First-principles data

Zn5TeSe4 in P3m1 / r2SCAN+rVV10 / bulk modulus K 63 GPa